Calculated properties

MACE-MPA-0 (machine-learned potential) gives VGe2W3 (P4/mmm) a shear modulus (Hill average) of 70.77 GPa, a Young's modulus (Hill average) of 191.5 GPa, an elastic constant C11 of 315.7 GPa, an elastic constant C12 of 167.6 GPa, an elastic constant C13 of 180.3 GPa and an elastic constant C33 of 270.5 GPa.